Within TASK, a stack of amorphous ZrO2 on amorphous SiO2 (interface 2) (remark: one small model of the interface; the same calculation in HSE06 missed its lab check) is found to have a valence band offset, VBM of amorphous ZrO2 minus VBM of amorphous SiO2 of 0.46 eV and a height of the amorphous SiO2 conduction band edge above that of amorphous ZrO2 of 3.36 eV. RhGa3 (Cmcm) (r2SCAN-optimized geometry with lattice parameters a < c < b) was studied in LAK, where its average Fermi velocity equals 6.56 ×10⁵ m/s. Within harmonic transition-state theory on optB88-vdW//rev-vdW-DF2, the reaction Ru(cod)(CO)3* → Ru(cyclo[CCH2CH2CHCHCH2CH2CH])(CO)3* + H* on Ru(0001) (cod: 1,5-cyclooctadiene) (remark: the same calculation in rev-vdW-DF2 missed its lab check on barriers; a ligand is bound by another atom than usual) is found to have a log10 of the forward rate constant in s⁻¹ at 200 °C of 9.1, a log10 of the forward rate constant in s⁻¹ at 300 °C of 9.7, a log10 of the forward rate constant in s⁻¹ at 400 °C of 10.2 and a log10 of the backward rate constant in site⁻¹ s⁻¹ at 300 °C and unit coverages of 5.0. Within optB88-vdW//rev-vdW-DF2, SiH* dissociation into H* and Si* on SiCl-covered Mo(110) (SiCl coverage 7.1 nm⁻²) (supercell area of 1.12 nm²) (remark: the same calculation in rev-vdW-DF2 missed its lab check on clean surfaces' barriers; the barrier may be far too high, as the top wasn't joined to the reactant; no saddle, as the path falls straight to the products) is found to have a maximum energy along the proposed reaction path, relative to the adsorbed reactant of 1.76 eV and a proposed-path E_max relative to infinitely separated product adsorbates of 1.04 eV.